Simulation summary

crystal	space group	case	method	result
orthorhombic Mg$_5$Pt$_6$Al	Immm	(001)-oriented surface, 6.2 Å film	r2SCAN+SOC	electronic density of states near the Fermi level (within about 0.2 eV) 0.409 states/eV per atom
hexagonal Ta$_6$FeAlGa	P$\bar{6}$	-	SevenNet-l3i5 (machine-learned potential)	enthalpy of formation -0.20 eV per atom